DFT results

| formula | symmetry | theory | result |
|---|---|---|---|
| Ga₂BP₃ | Pm, no. 6 | PBE | mean distance from Ga to its 4 nearest neighbours 2.339 Å |
| InGaAl₈P₁₀ | Pm, no. 6 | PBE | mean distance from Ga to its 4 nearest neighbours 2.378 Å; mean distance from In to its 4 nearest neighbours 2.519 Å |
| AlGa5As4Sb2 | P1 | r2SCAN | mean distance from Ga to its 4 nearest neighbours 2.525 Å |
| In₂AlGaP₃As | Cm, no. 8 | PBE | mean distance from Ga to its 4 nearest neighbours 2.440 Å; mean distance from Al to its 4 nearest neighbours 2.429 Å |
| In₂Ga₂AlPAs₄ | Cm, no. 8 | r2SCAN | mean distance from Ga to its 4 nearest neighbours 2.454 Å; mean distance from In to its 4 nearest neighbours 2.611 Å |
| Al5Ga3C2O8 | P1 | PBEsol | mean distance from Ga to its 4 nearest neighbours 1.912 Å |
| AlGa3C2O2 | Pm | PBE+D3(BJ) | mean distance from Ga to its 4 nearest neighbours 2.031 Å; mean distance from Al to its 4 nearest neighbours 1.928 Å |
| In₂GaAl₃P₆ | Cm, no. 8 | PBE | mean distance from Ga to its 4 nearest neighbours 2.379 Å; mean distance from In to its 4 nearest neighbours 2.541 Å |
| In₄Ga₂P₃As₃ | Cm, no. 8 | PBE | mean distance from Ga to its 4 nearest neighbours 2.494 Å |
| AlGaPAs | Cm | PBE | mean distance from Ga to its 4 nearest neighbours 2.437 Å; mean distance from Al to its 4 nearest neighbours 2.432 Å |
| InGa₅N₆ | Pm, no. 6 | PBE | mean distance from Ga to its 4 nearest neighbours 1.985 Å |
| InGa₂AlP₄ | Amm2, no. 38 | PBEsol | mean distance from Ga to its 4 nearest neighbours 2.373 Å |